Simulation summary

We ran r²SCAN on Ga-site Cd paired with Ga-site Cd in wurtzite GaN (minimum-energy configuration at every charge state) (remark: not checked against measurements) and found that its defect relaxation volume for q = 0 is 16.2 Å^3, its strain derivative of the formation energy in charge state 0 under tensile biaxial strain in the (001) plane is -305 meV/%, its strain derivative of the defect formation energy for uniaxial stress along [100] (tensile strain positive), charge state 0, minimum over defect orientations is -114 meV/% and its highest slope of formation energy vs. tensile strain among defect orientations, uniaxial stress along [100], charge 0 is -80 meV/%. We ran r²SCAN on fcc Au Σ11 (113)[1$\bar{1}$0] symmetric tilt grain boundary containing H solute (solute concentration at the boundary of 1 atom/0.71 nm²) (remark: only its sign was checked against measurements) and found that its solute-induced change in the work of separation per solute atom in the Rice-Wang model, solute staying where cleavage leaves it (negative = embrittling) is -0.50 eV and its work of separation with solute minus that without, per area (solute not moved to another surface site after cleavage) is -0.11 J/m2. When the reaction Ir(EtCp)(cod)* → Ir(cyclo[CCH2CH2CHCHCH2CH2CH])(EtCp)* + H* on Ir(211) (cod: 1,5-cyclooctadiene) is calculated with harmonic transition-state theory on r²SCAN+rVV10//rev-vdW-DF2 (remark: the same calculation in rev-vdW-DF2 missed its lab check on barriers; an adsorbate's ring lies on the surface, and has nearly left its metal), the log10(k$_f$/s⁻¹) at 200 °C is 11.7, the log10(k$_f$/s⁻¹) at 300 °C is 12.1, the log10(k$_f$/s⁻¹) at 400 °C is 12.3 and the log10 of the reverse rate constant in s⁻¹ at 300 °C, per site at unit coverages is -5.2. When diffusion of interstitial As in zinc-blende ZnS (path: the lowest for long-range travel, charge -1) is calculated with GGA-PBEsol (remark: a rival form or path lies close; not checked against measurements), the activation volume for migration (positive when the barrier increases with pressure) is -3.2 Å^3, the minimum ∂E$_m$/∂ε$_{biax}$ over orientations, (001) plane, tensile strain positive is -41 meV/%, the dE_m/dε for in-plane biaxial strain, (001) plane (ε > 0 in tension, max. over orientations) is 119 meV/%, the smallest signed change in migration barrier per unit tensile strain over all orientations, uniaxial stress along [110] is -21 meV/% and the maximum strain derivative of the migration barrier over orientations, uniaxial stress along [110] (tensile strain positive) is 84 meV/%. When Mg_2 on clean Si(100)-p(2×2) with buckled dimers (lowest-energy isomer identified, without surface reaction) is calculated with GGA-PBEsol (remark: the same calculation in r2SCAN+rVV10 missed its lab check; may include a change of the surface itself), the −E$_{form}$ per atom of the adsorbed cluster, relative to isolated adatoms (positive = stable) is -0.03 eV and the adatom detachment energy (one atom, final state an isolated adatom) is -0.07 eV. When cyclo[C(CH$_2$CH$_3$)(SiCl$_2$)CHCHCHCH]* → cyclo[C(CH$_2$CH$_3$)(SiCl)CHCHCHCH]* + Cl* on the Ni/Si-terminated NiSi(010) surface (axes b < a < c) is calculated with r²SCAN+rVV10//rev-vdW-DF2 (remark: not checked against measurements), the reaction energy at infinite separation of the adsorbed species is -0.30 eV. We ran PBEsol on HSE06 geometries on Hf-site W paired with a vacant Zr site in ZrHfO$_4$ [Pc, No. 7] (polar orthorhombic phase, Hf and Zr in alternate (001) planes, charge -3, spin 1/2, about C1 symmetry, nucleus: W with 7 O at 1.77 to 2.50 Å, part of the defect and with the most spin) (remark: transition-metal guests' couplings missed their lab check; much of the isotropic part may be the PAW potential's error; the PAW potential made test molecules' isotropic parts too large; the orbital term is left out, and may be large; the isotropic part lacks core polarization) and found that its isotropic hyperfine parameter a for ¹⁸³W is -90.7 MHz. We ran r²SCAN on an O atom (neighbours Zn at 1.87 Å (which has 3 O), Zn at 2.02 Å (4 O), Zn at 2.08 Å (4 O), In at 2.26 Å (5 O); 1.49 Å from the defect) at an O vacancy (charge +2; the missing O was bonded to 1 In and 3 Zn; nearest metals Zn at 2.1 Å, Zn at 2.1 Å, In at 2.5 Å, Zn at 2.8 Å and In at 3.3 Å) in amorphous In-Zn oxide (In:Zn = 1:3) (remark: such values missed their lab check; a learned potential made the glass; the sign means little, as η is near 1) and found that its ¹⁷O quadrupolar coupling constant C_Q is -1.38 MHz and its quadrupole asymmetry parameter η is 0.75. When the reaction O-H* + O-Ti(OiPr)3* → (O)2Ti(OiPr)2* + iPrOH (later ligand exchange; following O-H* + Ti(OiPr)4 → O-Ti(OiPr)3* + iPrOH; the grafted Ti is bonded to two O of the surface) on hydroxylated monoclinic HfO$_2$($\bar{1}$11) with 2.3×10¹⁴ cm⁻² terminal and 2.3×10¹⁴ cm⁻² bridging OH groups (periodic surface cell, 1.31 nm²) is calculated with HSE06-D3(BJ)//r²SCAN+rVV10 (remark: r2SCAN+rVV10 missed its lab check on barriers; a higher saddle may lie on the way; a lower path may exist), the barrier height is 1.43 eV, the reverse barrier from the adsorbed products is 0.01 eV and the ΔE‡_overall, largest rise from any state to a subsequent one, desorption step included is 2.87 eV. We ran optB88-vdW//rev-vdW-DF2 on the reaction Ti(C6H6)2(g) + 3 AlH3(N(CH3)3)(g) → Al3Ti(s) + C6H6(g) + 3 N(CH3)3(g) + CH3CH2CH3(g) + 5/4 C2H4(g) + 1/2 CH4(g) (remark: this method missed its lab check, putting depositions too far uphill) and found that its reaction energy (electronic) is -2.94 eV, its Gibbs free energy change at 200 °C for gaseous reactants and products each at 1 bar is -4.19 eV, its Gibbs free energy change at 300 °C for gaseous reactants and products each at 1 bar is -4.57 eV and its Gibbs free energy change at 400 °C for gaseous reactants and products each at 1 bar is -4.94 eV. When a Ga atom (neighbours O at 1.92, 1.93, 1.98 and 2.06 Å; H at 1.66 Å; nearest metal Zn at 2.88 Å; 1.66 Å from the defect) at an O vacancy holding one H (charge +1; as H on metal; the missing O was bonded to 1 In, 1 Ga and 1 Zn; nearest metals Zn at 2.0 Å, Ga at 2.0 Å, In at 2.9 Å, Ga at 3.1 Å and Ga at 3.2 Å) in amorphous indium gallium zinc oxide with an atomic ratio of In:Ga:Zn = 1:2:1 is calculated with r²SCAN (remark: such values missed their lab check; a learned potential made the glass), the quadrupole interaction constant C_Q of the ⁷¹Ga nucleus is -10.0 MHz and the quadrupole asymmetry parameter η is 0.39. We ran HSE06 on r²SCAN+rVV10 geometries on tetragonal P42/nmc HfO$_2$ with Ag substituting 6.25% of the cation sites and charge-compensating vacancies on 4.69% of the O sites (stress-free, Hf$_{30}$Ag$_2$O$_{61}$ SQS supercell, one configuration) (remark: not checked against measurements; the tetragonal cell is distorted, and is tetragonal only on average) and found that its top of the occupied states relative to that of the polar Pca2_1 phase, anion-aligned is 0.19 eV and its conduction-band-minimum shift from the polar Pca21 phase's value, anion-aligned is 0.58 eV.